Q: What does HSE06 hybrid DFT give for Cu3AgCd2Si2Se8 (C2)?
A: The mean distance from the Se site to its 4 nearest neighbours is 2.489 Å.

Q: What does HSE06 hybrid DFT give for Mg3CdZn2Se6 (Cm)?
A: The mean distance from the Se site to its 4 nearest neighbours is 2.555 Å.